Simulation summary

crystal; space group; case; method; remark; result
ZrSi₂; Cmcm; freestanding 1.1 nm thick membrane with (001) surface orientation, made, 6-layer slab; PBEsol on rescaled r2SCAN geometries; not checked against measurements; "energy per atom relative to the bulk crystal at 0 K 0.321 eV atom⁻¹; excess energy per unit nominal surface area at 0 K 1.71 J/m2"
Ti; P6₃/mmc; free-standing [21̄1̄0] NW (diameter 0.61 nm), 5 atoms per unit cell; PBEsol on rescaled r2SCAN geometries; "not checked against measurements; partly reconstructed from the ideal cut"; "energy per atom relative to the bulk crystal at 0 K 1.545 eV atom⁻¹; excess energy per unit nominal surface area at 0 K 2.24 J/m2"
Pd₂Al₃; P3̄m1; freestanding 2.06 nm thick membrane with (0001) surface orientation, made, 20 atomic planes, both surfaces ending in Al 1.02 Å above the adjacent Pd plane as cut; r2SCAN meta-GGA; not checked against measurements; "energy per atom relative to the bulk crystal at 0 K 0.152 eV atom⁻¹; excess energy per unit nominal surface area at 0 K 1.58 J/m2"
OsSi; Pm-3m; free-standing 1.25 nm thick (110) film, 6 atomic layers; RPBE on rescaled r2SCAN geometries; not checked against measurements; "energy per atom relative to the bulk crystal at 0 K 0.207 eV atom⁻¹; excess energy per unit nominal surface area at 0 K 1.59 J/m2"
AuAl₂; Fm3̄m; free-standing [110] NW (diameter 1.49 nm), 41 atoms per unit cell, composition Al₂₇Au₁₄; PBEsol on rescaled r2SCAN geometries; "not checked against measurements; partly reconstructed from the ideal cut"; "E − E_bulk per atom (0 K, μ of excess atoms set to that of metallic Au) 0.401 eV atom⁻¹; nominal-area surface energy γ (0 K, excess atoms at the chemical potential of bulk Au metal) 1.33 J/m2"
Al₃Ir; P6₃/mmc; free-standing [21̄1̄0] NW (diameter 0.95 nm), 20 atoms per unit cell, composition Al₁₅Ir₅; r2SCAN meta-GGA; not checked against measurements; "energy per atom relative to the bulk crystal at 0 K 0.674 eV atom⁻¹; excess energy per unit nominal surface area at 0 K 1.69 J/m2"
TaC; Fm3̄m; freestanding 0.63 nm thick membrane with (110) surface orientation, made, 4-layer slab; r2SCAN meta-GGA; not checked against measurements; "energy per atom relative to the bulk crystal at 0 K 0.753 eV atom⁻¹; excess energy per unit nominal surface area at 0 K 3.42 J/m2"
RhSi; Pnma; free-standing [100] NW (diameter 0.79 nm), 20 atoms per unit cell, composition Rh₁₀Si₁₀; PBEsol on rescaled r2SCAN geometries; "not checked against measurements; partly reconstructed from the ideal cut"; "energy per atom relative to the bulk crystal at 0 K 0.958 eV atom⁻¹; excess energy per unit nominal surface area at 0 K 2.24 J/m2"
PtAl₂; Fm3̄m; free-standing [100] NW (diameter 0.94 nm), 24 atoms per unit cell, composition Al₁₆Pt₈; r2SCAN meta-GGA; not checked against measurements; "energy per atom relative to the bulk crystal at 0 K 0.753 eV atom⁻¹; excess energy per unit nominal surface area at 0 K 1.66 J/m2"
TiSi₂; Cmcm; free-standing [100] NW (diameter 1.04 nm), 21 atoms per unit cell, composition Ti₇Si₁₄; RPBE on rescaled r2SCAN geometries; not checked against measurements; "energy per atom relative to the bulk crystal at 0 K 0.558 eV atom⁻¹; excess energy per unit nominal surface area at 0 K 1.60 J/m2"
Al₃Ti; I4/mmm; freestanding 1.83 nm thick membrane with (112) surface orientation, made, Al3Ti-type (D0₂₂), slab of 8 atomic layers; PBEsol on rescaled r2SCAN geometries; not checked against measurements; "energy per atom relative to the bulk crystal at 0 K 0.179 eV atom⁻¹; excess energy per unit nominal surface area at 0 K 1.68 J/m2"
Co; P63/mmc; free-standing 1.52 nm diameter [2-1-10] nanowire, 43 atoms per repeat; r2SCAN on rescaled PBEsol geometries; not checked against measurements; "energy per atom relative to the bulk crystal at 0 K 0.444 eV atom⁻¹; excess energy per unit nominal surface area at 0 K 2.56 J/m2"